{"formula": "amorphous oxide with a metal composition of In:Ga:Zn = 2:3:1", "case": "O atom (neighbours Ga at 1.87 Å (which has 4 O), In at 2.20 Å (6 O), Zn at 2.22 Å (5 O), In at 2.24 Å (6 O)), non-defective cell, melt-quench realization 7, spectrum broadened by 1 eV, photon energies calibrated using the experimental ZnO peak", "xc": "r2SCAN with half a core hole", "remark": "not checked against measurements; a learned potential made the glass", "oxygen K-edge photoabsorption cross section at peak 1 of 4 [Mb]": 0.99, "oxygen K-edge photoabsorption cross section at peak 2 of 4 [Mb]": 1.07, "O K-edge XANES intensity at the top of peak 3 of 4 (as a cross section) [Mb]": 1.00, "O K-edge absorption cross section at the 4th of 4 peaks [Mb]": 0.42}
{"formula": "zinc-blende gallium(III) phosphide", "case": "O-for-P substitution neighboring a Te-for-P substitution, charge +1, spin 1/2, about C1 symmetry, nucleus: Ga with 3 P at 2.36 to 2.37 Å, with the most spin", "xc": "r2SCAN on HSE06 geometries", "remark": "this charge is never the stable one; the isotropic part lacks core polarization; in a test radical the isotropic part was over 25% off the all-electron value", "Fermi contact term for ⁶⁹Ga [MHz]": 1614, "⁶⁹Ga anisotropic hyperfine parameter b (A∥ = a + 2b) [MHz]": 81.8}
{"formula": "the reaction Ti(N(CH3)2)2Cl2* → Ti(CH3NCH2)(N(CH3)2)Cl2* + H* on Si/Ti-terminated Ti5Si3(0001)", "xc": "r2SCAN+rVV10//rev-vdW-DF2", "remark": "the same calculation in rev-vdW-DF2 missed its lab check; run without spin, with rev-vdW-DF2's change with spin added; the program warned about an electronic state; the barrier may be far too high, as the path may not begin at the reactant's lowest pose; it probably has a faster way to split", "activation barrier relative to the adsorbed reactant [eV]": 0.60, "Ea,app (from the gas-phase reactant) [eV]": -3.08}
{"formula": "amorphous InGaZnO₄ bearing 6.9 OH groups per square nanometer", "case": "N atom (in C8H23N2Si; bonded to H, 2 C and Si; donating an H bond to O) of reacted SiH2(NEt2)2 (turned into C8H23N2Si (with H from the slab, on Ga and O)), surface concentration Γ = 0.43 nm⁻²", "xc": "r2SCAN ΔSCF on r2SCAN+rVV10 geometries", "remark": "not checked against measurements; one small patch, and a learned potential made the glass; the surface is metastable, as it has a lower form; other products may be lower", "ΔEB(N 1s) vs. N bonded to 2 C and Si in gas-phase SiH2(NEt2)2 [eV]": 0.85, "initial-state part of the N 1s shift (relative to N bonded to 2 C and Si in gaseous SiH2(NEt2)2) [eV]": 1.65, "final-state (screening) part of the N 1s shift (relative to N bonded to 2 C and Si in gaseous SiH2(NEt2)2) [eV]": -0.80}
{"formula": "second intermediate formed when the Si–O bond of the SiO₂ cluster model Si(OH)₂F–OSi(OH)₃ is cleaved by acid hydrolysis with H₃O⁺ in water", "case": "2 further explicit waters, etchant at 1 mol/L, associative path; at this point: adduct", "xc": "ωB97M-V/SMD//B3LYP-D4", "Wiberg bond order (WBO) of the silicon–oxygen bond to the leaving group": 0.41, "central Si atomic charge (IAO) [e]": 1.96, "q_IAO(leaving O) [e]": -0.87}
{"formula": "breaking of the Ge-O bond in a cluster model of GeO₂, Ge(OH)₃-OGe(OH)₃, on reaction with H₃PO₄ in the aqueous phase", "case": "1 additional explicit water molecule(s), etchant 1 mol/L, associative pathway", "xc": "LC-ωPBE-D3(BJ)/SMD//B3LYP-D4", "remark": "this method missed its lab check; in ωB97M-V/SMD it lies below a neighboring minimum, so is no barrier from that side", "ΔG(separated reactants → TS2) at 25 °C (H transfer) [kJ mol⁻¹]": 11.0, "fourth transition-state free energy with respect to infinitely separated reactants (germanium–oxygen bond cleavage, 25 °C) [kJ mol⁻¹]": 24.6}
{"formula": "monoclinic zirconium dioxide", "case": "Si-for-Zr substitution neighboring F in an interstitial position, defect charge -1, C1 point symmetry", "xc": "RPBE at r2SCAN's lattice", "length of the defect's Si-F bond [angstrom]": 1.552}
{"formula": "c-silicon", "case": "substitutional Bi neighboring Ni in an interstitial position, total spin moment of 0 μB in the +1 charge state and 1 μB in the 0 charge state", "xc": "DD-r2SCAN", "remark": "the pair isn't bound at some charges", "(+/0) level relative to the valence band maximum [eV]": 0.99, "(+/0) level's depth below the conduction band minimum [eV]": 0.16}